## SiPb (P63mc)
revTPSS results
density of states within about 0.4 eV of the Fermi energy: 0.135 states/eV per atom

## orthorhombic NiGe(010), 3.5 Å thick film
r2SCAN results
density of states within about 0.4 eV of the Fermi energy: 0.630 states/eV per atom